Calculated properties

Ga1 Ir1 Ru1 V1 (space group #216) (at 4.5 GPa) was studied in DFT (r2SCAN), where its lowest q = 0 optical phonon frequency ν_opt (minus sign if imaginary) equals 199.7 1/cm.

Within optB88-vdW, Al3NP2 (space group P3m1) (remark: without LO-TO splitting) is found to have a top zone-centre optical mode of 654 1/cm.

Al3 N2 P1 (space group #156) was studied in DFT-PBEsol, where its average volume per atom equals 13.2 Å³ per atom.

Ni4 Ru1 Ta1 (space group #216) was studied in DFT-PBEsol, where its total magnetic moment per atom equals 0.18 μB/atom.

Within DFT-PBEsol, MgCd4Se3S2 (space group C2) (remark: doubtful) is found to have an average electronic part of the relative permittivity of 6.497 and a polarization-averaged long-wavelength refractive index of 2.549.

ScZnAlO4 (space group R3m) (-1.2% uniaxial strain along [0001]) was studied in hybrid DFT (HSE06), where its theoretical Eg^dir equals 5.133 eV.

Within hybrid DFT (HSE06), Cd5 Mg1 S1 Se5 (space group #146) is found to have a theoretical Eg^dir of 1.971 eV.

Within DFT (r2SCAN), ordered Cd0.25Zn0.75S (space group #38) (+1.6% biaxial strain in the (001) plane) is found to have a lattice constant a of 3.946 angstrom, a lattice constant b of 7.928 angstrom, a c-axis lattice parameter of 10.83 angstrom, a D_calc of 4.281 g/cm³, a mean NN distance of 2.368 angstrom and a shortest Cd–neighbor distance in the first coordination shell of 2.492 angstrom.

LaSc3O6 (space group R3) was studied in SevenNet-0 (machine-learned potential) (remark: without LO-TO splitting), where its top zone-centre optical mode equals 628 1/cm.

Within DFT (LDA), In2ZnSnN4 (space group Pm) (remark: doubtful: it includes the strain energy of another functional's geometry) is found to have an E_f of -0.30 eV atom⁻¹.

Within EAM (force field), Ag1 Cu5 (space group #123) is found to have a K0 of 142 GPa.

KAu2P2 (space group I4/mmm) was studied in hybrid DFT (HSE06), where its electronic density of states near the Fermi level (within about 0.2 eV) equals 0.202 states/eV per atom.

Within HSEsol, PtNi2Ga (space group P4/mmm) is found to have a total magnetic moment per atom of 0.29 μB/atom.

Within WC, ZrSi (space group Fm-3m) (remark: doubtful: it includes the strain energy of another functional's geometry) is found to have a total energy with respect to the Cmcm structure of 266.3 meV per atom.

ordered RbIn0.5Ga0.5S2 (space group #10) was studied in DFT (r2SCAN), where its CBM effective mass equals 0.30 m0.

Ag1 F6 Ga1 In2 (space group #164) was studied in DFT (r2SCAN), where its E_f equals -2.08 eV atom⁻¹.